| Compound | Space group | Functional | Remark | E<sub>f</sub> [eV per atom] |
|---|---|---|---|---|
| Ag2ZnSnSTe3 | Cm | r2SCAN+SOC | doubtful: it includes the strain energy of another functional's geometry | -0.29 |
| Au<sub>8</sub>Cr | I4/mmm, no. 139 | DFT-r2SCAN | - | -0.04 |
| BiAg<sub>5</sub>Ba<sub>2</sub>Se<sub>5</sub>S | Cm, no. 8 | DFT-PBEsol | - | -0.72 |
| ordered CsMg<sub>0.5</sub>Zn<sub>0.5</sub>AgSe<sub>2</sub> | C222, no. 21 | LAK | doubtful: it includes the strain energy of another functional's geometry | -1.02 |
| ScY<sub>3</sub>As<sub>3</sub>S | Amm2, no. 38 | DFT (LDA) | doubtful: it includes the strain energy of another functional's geometry | -1.80 |
| V<sub>3</sub>MoC<sub>4</sub> | Pmm2, no. 25 | optB86b-vdW | doubtful: it includes the strain energy of another functional's geometry | 0.16 |
| Sn4F4I3Br | Cm | r2SCAN+rVV10 | - | -1.63 |
| Pt<sub>3</sub>Mn<sub>6</sub>W<sub>2</sub>Mo | C2/m, no. 12 | MACE-MPA-0 (machine-learned potential) | - | -0.18 |
| ordered CdS<sub>0.4</sub>Se<sub>0.2</sub>Te<sub>0.4</sub> | I-4m2, no. 119 | DFT-HSE06 | doubtful: it includes the strain energy of another functional's geometry | -0.68 |
| PdCoSc<sub>2</sub> | P4/mmm, no. 123 | RPA@PBEsol | doubtful: it includes the strain energy of another functional's geometry | -0.63 |
| CuYP<sub>2</sub> | I-4m2, no. 119 | DFT-PBEsol | - | -0.88 |
| AlGaInP<sub>3</sub> | Cc, no. 9 | vdW-DF-cx | doubtful: it includes the strain energy of another functional's geometry | -0.39 |
| V<sub>2</sub>MoC<sub>2</sub> | R-3m, no. 166 | DFT-HSE06 | - | -0.38 |
| HfSi<sub>3</sub>CGe<sub>3</sub> | R3m, no. 160 | DFT-r2SCAN | - | -0.01 |
| GaTi | Cmcm, no. 63 | PET-MAD-S 1.6 (machine-learned potential) | - | -0.51 |
| Ga2Al2NSb3 | R3m | DFT-PBEsol | - | 0.08 |